WHfS4 in Imma was studied in GGA-PBEsol, where its V/N equals 19.2 Å3/atom. Cl substituting for S (site 3 of 3) in KLaSiS4 in P21/m (12.5% Cl) was studied in SCAN, where its total spin magnetic moment of the cell equals 1 Bohr magnetons and its maximum site-projected spin moment equals 0.191 Bohr magnetons.